Simulation summary

DFT-r2SCAN predicts that rhombohedral Gd1 O6 Rh1 Sr3 (space group R-3c) (300 K) has a 50% thermal conductivity accumulation frequency at 100 nm grain size of 78 1/cm and a 90% thermal conductivity accumulation frequency at 100 nm grain size of 199 1/cm.